DFT results

In₆SnO₇(OH)₇ (space group P1), wavelength: 633, thickness: 10 by DFT-r2SCAN => a* (+ red, − green) -4, b* -13, CIELAB chroma C*ab 13, flat-surface absorptance averaged over the solar spectrum 71 %, T_vis (daylight, 10 nm thick film) 98 %, photon-energy span of the hyperbolic band 0.03 eV
Cs₄TiSiAs₄ (space group I222), temperature: 900, bands: hse06, carriers: holes, doping: 19 by AMSET without the carriers' screening of phonons (r²SCAN's bands fitted to HSE06's, with spin-orbit coupling) => Seebeck coefficient calculated with AMSET at 900 K and a hole concentration of 10¹⁹ cm⁻³ 449 uV/K, maximum p-type power factor at 900 K from AMSET 3.5 μW/(cm K²), p-type PF_max (AMSET, best axis, 900 K) 10.8 μW/(cm K²), best-to-worst-axis S²σ ratio at 900 K from AMSET, at the hole concentration that maximises the best-axis S²σ 276.4, figure of merit zT at 900 K and optimal hole doping, using an assumed value of κl 0.27
TiO2 (space group Pbcn) by HSE06, of the electrons alone, at long wavelengths => optical refractive index 2.445, birefringence Δn 0.114 [observed: TiO2 (anatase, I41/amd): refractive index = 2.49 (visible); TiO2 (rutile, P42/mnm): size of the birefringence = 0.287 (at 589 nm)]
ZnSnO₂ (space group C2/m) by AMSET without the carriers' screening of phonons (r²SCAN's bands fitted to HSE06's, with spin-orbit coupling) => relative contribution of polar optical phonons to hole scattering in the pure crystal at 900 K 81 %, best-to-worst-axis S²σ ratio at 900 K from AMSET, at the hole concentration that maximises the best-axis S²σ 2.5, p-type PF_max (AMSET, best axis, 900 K) 5.7 μW/(cm K²), σ (p = 10¹⁹ cm⁻³, 900 K, AMSET) 1 S/cm, AMSET-calculated mobility at 900 K for a hole concentration of 10¹⁹ cm⁻³ 0.0 cm2/V·s
NaLiMnBi₃ (space group P4/nmm) by r²SCAN+rVV10 => V/N 26.4 Å^3/atom
Cd₃ZnSe₄ (space group P4̄3m) by DFT-HSE06 => theoretical minimum direct band gap 1.65 eV
CsRbK₂Pd₂P₄ (space group Amm2), (011) facet by r²SCAN+rVV10 (remark: may be polar) => surface energy σ 0.49 J/m^2
Ta2WRe (space group P4/mmm) by DFT-r2SCAN => formation energy from the elements -0.33 eV per atom
Mn₂Si (space group P6̄2m) by DFT-r2SCAN => max. atomic moment 3.25 μB, Js 1.79 T, spin polarization ratio at the Fermi energy (absolute value) 35 %, magnetic energy difference ΔE = E_other − EFM (lowest-energy other order) 84.7 meV per magnetic atom
CuAsTe2 (space group Pnma), temperature: 600, bands: hse06, carriers: holes, doping: 19 by perturbation theory (r²SCAN) => electronic dielectric constant supplied to AMSET 24.2
wurtzite BeTe by DFT-r2SCAN => V/N 22.6 Å^3/atom
InSbO₄ (space group P2₁/c) by DFT-r2SCAN => V/N 12.2 Å^3/atom
Ba₃WO₆ (space group Fm3̄m) by DFT-r2SCAN => theoretical Eg 3.14 eV
Sc₃CoC₄ (space group Immm), spin-orbit: if heavy by phonons alone in r²SCAN, at 300 K => resistivity due to phonon scattering at 300 K, calculated with the r2SCAN functional and any correction for spin-orbit interaction 40.89 uOhm cm, electron mean free path λ at 300 K (r2SCAN, with any SOC correction) 5.6 nm
RuN₃F₂ (space group P1̄) by r²SCAN+rVV10 (remark: with a line 77% as strong at 152 cm⁻¹) => Raman shift of the strongest line from 120 to 400 cm⁻¹ 124 cm^-1
Hf₃C₂N (space group P3̄m1), (011̄4) facet by DFT-r2SCAN => work function 3.01 eV